LaCeCu2Sn2 (space group P-3m1), +3% biaxial strain in the (11-20) plane by GGA-PBE => magnetic moment per atom 0.15 Bohr magnetons per atom
Fe2Sn (space group Cmmm) by r²SCAN+rVV10 => magnetic moment per atom 0.00 Bohr magnetons per atom
CsRb3Cr2F12 (space group P-4m2) by PBE+U => magnetic moment per atom 0.22 Bohr magnetons per atom
Zn2Mn3O8 (space group C2/m) by PBE+U => magnetic moment per atom 0.69 Bohr magnetons per atom
CrNiAs2Se6 (space group C2), external pressure of 8 GPa by r²SCAN+rVV10 => magnetic moment per atom 0.20 Bohr magnetons per atom
Co5Ge2Si3 (space group P4/mmm), external pressure of 2 GPa by r²SCAN => magnetic moment per atom 0.39 Bohr magnetons per atom
TiV3O8 (space group Cm), -3.6% biaxial strain in the (001) plane by rSCAN => magnetic moment per atom 0.25 Bohr magnetons per atom
Sn2VSe6, 2D form, +3% in-plane biaxial strain by GGA-PBEsol => magnetic moment per atom 0.08 Bohr magnetons per atom